Computed values

* HfTi2TaS2Te5Se (Pm): TPSS (remark: doubtful: it includes the strain energy of another functional's geometry) mixing enthalpy with respect to Pm Hf3TaS2Te5Se and Pm Ti3TaS2Te5Se -13.56 meV atom⁻¹
* Hf2TiTaS2Te5Se (Pm): LDA (remark: doubtful: it includes the strain energy of another functional's geometry) mixing enthalpy with respect to Pm Hf3TaS2Te5Se and Pm Ti3TaS2Te5Se -4.569 meV atom⁻¹